First-principles data

compound  space group  case  functional  remark  result
NiAl6TiO12  R3  -  r2SCAN  the magnetic order is undecided  magnetic moment 0.10 μB per atom
TlAgZnSiS4  I-4  (112) surface  r2SCAN+rVV10  -  surface energy 0.47 J/m²
Y4Hf5N10  R-3m  (0001) surface  PBEsol  -  surface energy 0.47 J/m²
Al8O7Cl8  Cmm2  gap: HSE06  the Bethe-Salpeter equation (on r2SCAN's bands)  -  binding energy of the lowest singlet exciton by the Bethe-Salpeter equation 0.958 eV; total oscillator strength of the first bright exciton 1.32 per nm³; best-polarised oscillator strength of the first bright exciton 3.9 per nm³; height of the lowest singlet exciton above the lowest triplet 1381.1 meV
dipotassium molybdate  C2/m  (001)-oriented surface  r2SCAN+rVV10  -  surface energy 0.33 J/m²
Cs2Cd3S4  C222  -  r2SCAN  -  volume 29.9 Å³ per atom
AgBi16Zr15O56  P1  -  r2SCAN  -  density 7.25 g/cm³; energy above competing phases 44 meV/atom; cohesive energy 5.69 eV/atom
MnIn4ON4  Cmc21  -  HSE06  -  theoretical least direct gap 0.73 eV